Computed values

Task: estimate the WC result for the (110) surface of MnCo3Al4 [P4/mmm] (10.0 Å film).
Answer: density of states within about 0.2 eV of the Fermi energy 0.612 states/eV per atom, spin polarization near E_F -12.91 % and highest spin moment of any atom 3.032 μ_B

Task: estimate the optB88-vdW result for S-site Sb (site 1 of 7) in Mo3 S7 Ta1 Te1 [P3m1] (on 1 of 28 sublattice sites).
Answer: density of states within about 0.4 eV of the Fermi energy 0.203 states/eV per atom